Y2LuF3Br6 in C2/m / SCAN+rVV10 / mean atomic volume: 28 Å^3/atom
Si₂I in #166 / DFT (LDA) / mean atomic volume: 26 Å^3/atom
potassium hexafluorotantalate(V) in #225 / DFT-PBEsol / bulk modulus B: 17 GPa
ordered MgS₀.₂₅Te₀.₇₅ in #156 / DFT-PBEsol / mean atomic volume: 30 Å^3/atom
ordered Hf₀.₂₅Zr₀.₇₅Ga in #8 / HSEsol / mean atomic volume: 19 Å^3/atom
SrAu2Sn in R-3m / SCAN / mean atomic volume: 25 Å^3/atom
CuBSe2 in C2/m / PET-OMat-S (machine-learned potential) / mean atomic volume: 19 Å^3/atom
Ta2CrMn2Co in C2/m / DFT-r2SCAN (remark: doubtful: the cells may be in different spin or electronic states, so their differences needn't come from the stated change) / highest Γ-point phonon frequency of the simulation cell: 342.9 cm⁻¹ / Ta₂CrMn₃–Ta₂CrCo₃ mixing energy (R-3m endmembers as reference): 74.78 meV per atom
MgSnS2 in P63mc / rVV10 (remark: without LO-TO splitting) / highest optical phonon frequency at Γ: 365 cm⁻¹
ordered Sn₀.₄Si₀.₂Ge₀.₄ in #160 / rev-vdW-DF2 (remark: doubtful: it includes the strain energy of another functional's geometry) / enthalpy of formation: 0.1 eV atom⁻¹
Sr2Cu2ZnO2Se2 in I4/mmm / DFT-r2SCAN / enthalpy of formation: -1.6 eV atom⁻¹
Ti₄CuAg in #123 / DFT-PBEsol / ρ: 6.391 g/cm³ / average nearest-neighbor distance: 2.738 Å / a-axis lattice constant: 2.905 Å / lattice parameter c: 11.17 Å / Cu-site bond length averaged over the 12 nearest neighbours: 2.747 Å
Ba₂IrPtO₆ in #225 / DFT-PBEsol (remark: not the ground state) / enthalpy of formation: -1.5 eV atom⁻¹
ordered Ga₀.₅In₀.₅S in #166 / optB88-vdW / theoretical VBM–CBM gap: 0.0 eV
wurtzite BeO in P63mc / DFT-PBEsol / theoretical min. direct gap: 7.469 eV; vs expt.: band gap 10.59 eV (ground-state structure, not zinc-blende)
Hg2Br3I in Cm / DFT (LDA) (remark: without LO-TO splitting) / highest optical phonon frequency at Γ: 206 cm⁻¹
LiFeSeS in #24 / SevenNet-l3i5 (machine-learned potential) (remark: not the ground state) / lowest zone-center optical phonon frequency (negative if imaginary): 69.78 cm⁻¹
Be4CdTe5 in I-4m2 / DFT-PBEsol / elastic stiffness constant C13: 40.86 GPa / elastic stiffness constant C33: 91.22 GPa / elastic stiffness constant C44: 37.37 GPa / Voigt-Reuss-Hill Poisson ratio ν_VRH: 0.264 / aggregate compressional wave velocity V_P: 4.258 km s⁻¹ / transverse sound velocity v_t of the polycrystalline aggregate: 2.412 km s⁻¹
ordered ZnS₀.₅Se₀.₅ in #160 / DFT-PBEsol / theoretical VBM–CBM gap: 1.4 eV
ordered CsCl₀.₂₅Br₀.₇₅ in #221 / DFT-r2SCAN / enthalpy of formation: -2.1 eV atom⁻¹
Sr2Se3 in I41md / HISS+SOC / theoretical min. direct gap: 1.673 eV / directionally averaged hole effective mass (harmonic mean): 0.836 m0
Co₆Zn₃Sn₂Pb in #71 / MACE-MPA-0 (machine-learned potential) / enthalpy of formation: 0.1 eV atom⁻¹
ZrMn₂As₂ in #139 / PBEsol+SOC / net magnetic moment μ: 1.0 μB per atom
ordered Ga₀.₄Sc₀.₄Al₀.₂N in #160, at 3 GPa / TASK / theoretical VBM–CBM gap: 1.6 eV